Simulation summary

Calculations on an N atom (in C4H12N2Sn; bonded to 2 C and Sn) of the adsorbed product of the step O-Sn(NMe2)3* + H → O-Sn(NMe2)2* + HNMe2 (earlier: Sn(NMe2)4 binds at O-H and loses NMe2 as HNMe2) on (101) face of alpha-cristobalite SiO2 carrying 4.9 hydroxyls per square nanometre as single silanols (adsorbed at a surface density of 0.61 × 10¹⁴ per cm²) with r2SCAN ΔSCF on r2SCAN+rVV10 geometries (remark: not checked against measurements; the product may have lower forms; about the mean of a spin-split line) yield a N 1s CLS w.r.t. N coordinated to 2 C and 1 Sn in a free Sn(NMe2)4 molecule of 0.17 eV, an initial-state N 1s binding-energy shift vs. N bound to 2 C and Sn in gas-phase TDMASn of 1.95 eV and a final-state (screening) part of the N 1s shift (relative to N bonded to 2 C and Sn in gaseous Sn(NMe2)4) of -1.78 eV.
With r2SCAN with HSE06 band edges, we obtain for a N_i center in zinc-blende Ge0.5Si0.5 (Δμi = 0 for all elements, relative to the elemental phases) (remark: a lower state may be missing; not checked against measurements) a formation energy with the Fermi level at midgap of 1.73 eV and a stable charge state q at midgap EF of 0.00 e.